Computed values

Task: estimate the r2SCAN+rVV10 result for initially bare monoclinic ZrO2(-111), after replacing 3.0 O per nm² by 2 F each (1.33 nm² cell).
Answer: number of broken back bonds in the cell 0.0